DFT results

[DFT (PBE)] NdMn6Ge6 [#191]: formation enthalpy = -0.3 eV atom⁻¹
[DFT (PBEsol)] MnFeNi(110) slab [#107], 5.2 Å film: magnetic moment per atom = 2.3 Bohr magnetons per atom
[TPSS] ordered Sc0.6Al0.2In0.2N [#8] (remark: doubtful: it includes the strain energy of another functional's geometry): ΔH_mix relative to Sc3In2N5 (C2/m) and Sc3Al2N5 (C2/m) = 21.16 meV per atom
[PET-OMat-S (machine-learned potential)] ordered SnSe0.2Te0.8 [#166]: frequency of the lowest Γ-point optical mode (negative values denote imaginary frequencies) = -33.88 1/cm
[r2SCAN meta-GGA] In6P4SbAs [#21], neutral In-site vacancy (next to 1 As, 2 P and 1 Sb), 24-atom cell, from the pure elements: ΔEf = 3.1 eV
[PET-OMat-S (machine-learned potential)] ordered MoSe0.75S0.25Te, freestanding sheet (remark: doubtful: the cell and its end members may not have kept one structure): alloy formation energy referenced to the corresponding MoSeTe and MoSTe sheets = -1.097 meV per atom
[DFT (PBEsol)] AgNiIn [#107]: volume = 16 A^3/atom
[DFT (PBEsol)] ordered Hf0.5Zr0.5O2(100) slab [#59], 3.6 Å film: surface energy = 1.0 J/m^2
[DFT (PBE)] ordered Si0.5Sn0.5(11-20) slab [#194], 7.6 Å film (remark: doubtful: it includes the strain energy of another functional's geometry): surface energy = 0.6 J/m^2
[DFT (PBEsol)] KLiAgI3 [Pmm2], neutral K-on-Ag antisite, 24-atom cell: mean radial displacement of the defect's first coordination shell (positive outward) = 0.429 angstrom, largest displacement of a host atom = 0.622 angstrom
[DFT (PBE)] L11 CuNi [R-3m], (11-20) surface, 6.2 Å film (remark: doubtful: it includes the strain energy of another functional's geometry): surface energy = 2.0 J/m^2
[PBEsol+D3(BJ)] RbBiTe2 [P63/mmc]: calculated maximum gap around the Fermi energy = 0.990 eV, calculated HOMO-LUMO gap = 0.990 eV
[DFT (PBE)] ordered TiNiGe0.5Si0.5 [#31]: formation enthalpy = -0.7 eV atom⁻¹
[PET-OMAD-S (machine-learned potential)] Pt3PdSi2 [#21], neutral Pt-site vacancy (site 3 of 3), 24-atom cell, from the pure elements (remark: doubtful): ΔEf = 1.9 eV
[LDA+SOC] HfSeTe [P3m1], sheet, 4 layers (remark: doubtful): vacuum work function = 5.0 eV
[revTPSS] Rh2O3(0001) slab [#167], 4.7 Å film: vacuum work function = 5.0 eV
[DFT (PBE)] Sb2STe2(010) slab [#12], 6.2 Å film: average distance from each atom to its closest neighbor = 2.661 angstrom, geometric slab thickness excluding atomic radii = 4.312 angstrom, smallest interatomic separation = 2.347 angstrom
[r²SCAN+D3(BJ)-ATM] Nb2Se3 [P21/m]: mean density of states in a window of roughly ±0.2 eV centred on EF = 0.455 states/eV per atom
[DFT (PBEsol)] ordered MgSn0.5Si0.5N2(100) slab [#82], 11.8 Å film: average distance from each atom to its closest neighbor = 1.869 angstrom, geometric slab thickness excluding atomic radii = 10.86 angstrom, smallest interatomic separation = 1.729 angstrom
[WC] Bi2Se3, Sb substituting for Se (3-fold site) in a sheet, 16.7% Sb: calculated HOMO-LUMO gap = 0.000 eV
[revPBE] Hf3SeS5, sheet (remark: doubtful: it includes the strain energy of another functional's geometry): alloy formation energy referenced to the corresponding HfS2 and HfSe2 sheets = -1.014 meV per atom
[DFT-LDA] InAlAs2 [P-3m1], (10-10) surface, 6.7 Å film: vacuum work function = 5.1 eV
[DFT (PBEsol)] ordered NiGe0.5Si0.5(010) slab [#11], 6.7 Å film: vacuum work function = 4.7 eV
[SevenNet-0+D3(BJ) (machine-learned potential)] ordered GaP0.4As0.6(11-20) slab [#160], 7.9 Å film: surface energy = 0.9 J/m^2